{"formula": "thortveitite-type Ca2As2O7", "xc": "r2SCAN", "calculated lowest direct bandgap [eV]": 4.49}
{"formula": "CaSiF6", "sg": "R-3", "xc": "HSE06", "calculated lowest direct bandgap [eV]": 10.19}
{"formula": "Li4HfS4", "sg": "Pnma", "xc": "HSE06", "calculated lowest direct bandgap [eV]": 4.62, "calculated E_g^SOC [eV]": 4.56}
{"formula": "NaTeOF5", "sg": "P4/n", "xc": "HSE06", "calculated lowest direct bandgap [eV]": 5.37, "calculated E_g^SOC [eV]": 5.35}
{"formula": "Cs4AgAlGe2Se8", "sg": "C2", "xc": "HSE06+D3", "calculated lowest direct bandgap [eV]": 2.44, "calculated E_g^SOC [eV]": 2.35, "ρ_calc [g/cc]": 5.03, "formation energy ΔE_cp relative to the most competing phases [meV per atom]": 38}
{"formula": "CdZn3Te4", "sg": "P-43m", "xc": "HSEsol", "calculated lowest direct bandgap [eV]": 1.96, "ρ_calc [g/cc]": 5.78, "formation energy ΔE_cp relative to the most competing phases [meV per atom]": 9}
{"formula": "Ba2AgO3", "sg": "Immm", "xc": "r2SCAN+rVV10", "calculated lowest direct bandgap [eV]": 0.28, "calculated E_g^SOC [eV]": 0.12}
{"formula": "InGaF4", "sg": "Cc", "xc": "r2SCAN", "calculated lowest direct bandgap [eV]": 2.25}